Computed values

| formula | system | method | remark | result |
|---|---|---|---|---|
| a 3-atom Mn cluster on monolayer MoTe2 | unreacted with the surface | DFT-PBEsol | the same calculation in r2SCAN+rVV10 missed its lab check; an atom lies within the surface; rests on an intact structure that is metastable against reacting with the surface; its magnetic state differs between methods | energy of the heaped or upright form less the flat-lying form -1.55 eV |
| hydroxylated (101) face of α-cristobalite SiO2 with 4.9 OH nm⁻² present as single silanols | band of the C-C stretch of CH3 bonded to C (mixed with the N-C stretch of CH3 bonded to N; the higher in wavenumber of 2 such; 3 modes per cell) at the reacting site after the step O-H* + Hf(NEtMe)4 → O-Hf(NEtMe)3* + HNEtMe, 1.6 nm² cell | r²SCAN+rVV10 | such values missed their lab check in r2SCAN+rVV10; the product may have lower forms | harmonic wavenumber of the band's lowest mode 1008 cm-1; harmonic wavenumber of the band's highest mode 1072 cm-1 |